Simulation summary

formula	system	theory	remark	new Si-Cl bond length in the product [Å]	new Si-H bond length in the product [Å]
Si(111) with a monolayer of F (one on each outermost Si atom)	etch step (*Si)2SiF2 + HCl(g) → (*Si)SiClF2 + *SiH (HCl breaking the Si-Si back bond; once the site has reacted with 1 F2), computational cell spanning 1.15 nm² in the surface plane	r²SCAN+rVV10	an adsorbed atom starts beneath the surface; other bonds change too	2.04	1.47